* H/Si0.5Ge0.5(100)-(2×1) with two H per dimer (one on each atom), band of the antisymmetric C-H stretch of CH3 bonded to N (the higher in wavenumber of 2 such; 3 modes per cell) at the reacting site after the step Si-H* + Hf(NMe2)4 → Si-Hf(NMe2)3* + HNMe2, 1.2 nm² cell: r2SCAN+rVV10 (remark: one random arrangement of the alloy; the product may have lower forms) mean length of the bonds involved in the stretch 1.093 Å, Cartesian spring constant between the bonded atoms along the internuclear axis 29.7 eV/Å²
* dimerized Si(100)-(2×1) slab with one Si–NH2 and one Si–H bond per dimer (all Si–NH2 on the same side of the row), band of the Si-H stretch of SiH bonded to three Si (3 modes per cell) at the reacting site after the step N-H* + HfCl4 → N-HfCl3* + HCl, 1.2 nm² cell: rev-vdW-DF2 (remark: the product may have lower forms) mean length of the bonds involved in the stretch 1.503 Å
* HfO2(-111) (monoclinic, clean surface), band of the Mo-Cl stretch of Cl bonded to Mo (one mode per cell) at the reacting site after the step MoO2Cl2 → MoO2Cl* + Cl*, 1.3 nm² cell: r2SCAN+rVV10 (remark: the product may have lower forms) mean length of the bonds involved in the stretch 2.251 Å, Cartesian spring constant between the bonded atoms along the internuclear axis 15.0 eV/Å², contribution of the assigned motion to the band 78 %
* bare α-quartz SiO2(0001), closed by siloxane bridges, band of the symmetric C-H stretch of CH2 bonded to C and N (the lower in wavenumber of 2 such; one mode per cell) at the reacting site after the step Hf(NEtMe)4 → Hf(NEtMe)3* + NEtMe*, 1.4 nm² cell: r2SCAN+rVV10 (remark: the product may have lower forms) mean length of the bonds involved in the stretch 1.103 Å, Cartesian spring constant between the bonded atoms along the internuclear axis 27.1 eV/Å²
* AlN(10-10), with one NH2 on each top Al and one H on each top N, band of the Al-N stretch of NH2 bonded to Al and Mo (mixed with the rock of NH2 bonded to Al and Mo; wag of NH2 bonded to Al; one mode per cell) at the reacting site after the step N-H* + MoO2Cl2 → N-MoO2Cl* + HCl, 0.9 nm² cell: rev-vdW-DF2 (remark: the product may have lower forms) mean length of the bonds involved in the stretch 1.915 Å
* pristine Ru(0001), band of the Mo-F stretch of F bonded to Mo and Ru (mixed with the skeletal bend at Ru bonded to F, Mo and 9 Ru; one mode per cell) at the reacting site after the step MoF6 → MoF5* + F*, 1.0 nm² cell: r2SCAN+rVV10 (remark: the product may have lower forms) mean length of the bonds involved in the stretch 1.981 Å, Cartesian spring constant between the bonded atoms along the internuclear axis 11.0 eV/Å², contribution of the assigned motion to the band 67 %
* H-covered In0.5Ga0.5P(001)-2×2, band of the antisymmetric P-H stretch of PH2 bonded to P (one mode per cell) at the reacting site after the step PH3(g) + H* → PH2* + H2(g) (at a surface P atom; with one H on each dimer), 1.3 nm² cell: r2SCAN+rVV10 (remark: the product may have lower forms) mean length of the bonds involved in the stretch 1.421 Å, Cartesian spring constant between the bonded atoms along the internuclear axis 19.8 eV/Å²
* β-Si3N4(0001) functionalized with NH2 at 6.0/nm² and NH at 6.0/nm², band of the antisymmetric C-H stretch of CH3 bonded to Si (4 modes per cell) at the reacting site after the step N-H* + SiMe3(NMe2) → N-SiMe2(NMe2)* + CH4, 1.5 nm² cell: GGA-PBEsol (remark: the product may have lower forms) mean length of the bonds involved in the stretch 1.104 Å
* OH-terminated α-Al2O3(0001) with 15.3 bridging OH nm⁻², band of the O-H stretch of OH bonded to two Al (the lower in wavenumber of 2 such; one mode per cell) at the reacting site before the step O-H* + SiCl4 → O-SiCl3* + HCl, 1.4 nm² cell: r2SCAN+rVV10 mean length of the bonds involved in the stretch 0.961 Å, Cartesian spring constant between the bonded atoms along the internuclear axis 49.2 eV/Å²
* Ge(100)-(2×1):H with one H bonded to each Ge of every dimer, band of the symmetric Hf-N stretch of N bonded to two C and Hf (mixed with the rock of CH3 bonded to N; one mode per cell) at the reacting site after the step Ge-H* + Hf(NMe2)4 → Ge-Hf(NMe2)3* + HNMe2, 1.3 nm² cell: GGA-PBEsol (remark: the product may have lower forms) mean length of the bonds involved in the stretch 2.004 Å